Computed values

crystal & symmetry & functional & result & measured \\
\hline
Mg2SnGeN4 & Pmn21 & r2SCAN & electron mass (along a) 0.18 m_e; electron mass (along c) 0.22 m_e; electron mass (along b) 0.24 m_e & - \\
GaSe₂ & P1 & r²SCAN+rVV10 & electron mass (at 23° from [1−11]) 0.57 m_e; electron mass (at 21° from [110]) 0.74 m_e; electron mass (at 13° from [10−1]) 1.5 m_e & - \\
Sr₄N₂ClF & R3̄m & r2SCAN & electron mass (in the ab plane) 0.42 m_e; electron mass (along c) 0.47 m_e & - \\
Ba2HI2F & P-4m2 & r²SCAN+rVV10 & electron mass (in the ab plane) 0.42 m_e; electron mass (along c) 1.3 m_e & - \\
KTiVCl₆ & C2/c & r²SCAN+U+rVV10 & electron mass (at 10° from the normal to the bc plane) 20 m_e & - \\
K₃IrO₄ & I4/mmm & r2SCAN & electron mass (in the ab plane) 1.2 m_e; electron mass (along c) 3.5 m_e & - \\
K₃Pr₂SmO₆ & C2/m & r2SCAN & electron mass (at 8° from [101]) 0.70 m_e; electron mass (along b) 0.71 m_e; electron mass (at 11° from [10−1]) 0.72 m_e & - \\
Sr₂CdSnCl₈ & P2/m & r²SCAN+rVV10 & electron mass (along b) 0.49 m_e; electron mass (at 10° from c) 1.5 m_e; electron mass (at 10° from the normal to the bc plane) 12 m_e & - \\
LiAgZnF₄ & Imma & r2SCAN & electron mass (along b) 0.55 m_e; electron mass (along c) 0.56 m_e; electron mass (along a) 0.67 m_e & - \\
Rb₄Ta₂S₁₁ & Pca2₁ & r²SCAN+rVV10 & electron mass (along c) 1.2 m_e; electron mass (along b) 2.9 m_e; electron mass (along a) 7.0 m_e & - \\
Cs₃SrMn₂Cl₉ & P3̄m1 & r²SCAN+U+rVV10 & electron mass (in the ab plane) 4.7 m_e; electron mass (along c) 28 m_e & - \\
InSnCl₃ & R3̄ & r²SCAN+rVV10 & electron mass (in the ab plane) 1.1 m_e; electron mass (along c) 0.74 m_e & - \\
Bi2ZnTiO6 & P4mm & r²SCAN+rVV10 & electron mass (in the ab plane) 0.43 m_e; electron mass (along c) 0.44 m_e & - \\
K₃Bi₂TiTe₆ & C2/m & r²SCAN+rVV10 & electron mass (along a) 0.42 m_e; electron mass (along b) 2.5 m_e; electron mass (normal to the ab plane) 15 m_e & - \\
h-tungsten(VI) oxide & P6/mmm & r2SCAN & electron mass (in the ab plane) 0.55 m_e; electron mass (along c) 0.19 m_e & WO3 (P21/c): electron mass 0.9 m_e (298 K, approximate value) \\
C₁₀H₂₀MgO₁₂ & P1̄ & r²SCAN+rVV10 & electron mass (at 9° from [1−10]) 1.1 m_e; electron mass (at 20° from [110]) 2.7 m_e & - \\